Q: What does MS2 give for t-HfO2 (remark: doubtful: it includes the strain energy of another functional's geometry)?
A: The ΔE relative to P21/c is 50.35 meV per atom.

Q: What does PET-MAD-S 1.6 (machine-learned potential) give for Zn2STe (P3m1) (P3m1 order with 38% unlike pairs)?
A: The average volume per atom is 24 Å3/atom.

Task: estimate the PBE+D3(BJ) result for In2SbBi (P4mm, No. 99) (under 3 GPa) (remark: doubtful).
Answer: DOS at E_F 0.328 states/eV per atom and average band velocity magnitude at E_F 6.997 10⁵ m/s

Q: What does MACE-MPA-0 (machine-learned potential) give for tetragonal double perovskite Sr2GaSbO6?
A: The average volume per atom is 13 Å3/atom.

Task: estimate the DFT (PBEsol) result for Zr4AgCu (C2/m, No. 12) ([010] axis strained uniaxially by +0.75%).
Answer: average volume per atom 20 Å3/atom

Q: What does DFT-LDA give for ordered PbZr0.6Ti0.4O3 (R3m, No. 160)?
A: The m_e* is 0.75 mₑ.

Task: estimate the DFT (PBEsol) result for a nanosheet of TiSnSe4 (strained +2.4% along both in-plane axes) (remark: doubtful).
Answer: D(E) averaged from about 0.2 eV below to about 0.2 eV above E_F 0.256 states/eV per atom

Q: What does DFT (PBEsol) give for ordered ZnTe0.75S0.25 (Cc, No. 9) (P1 chemical order, 42% hetero-pairs)?
A: The m_e* is 0.11 mₑ.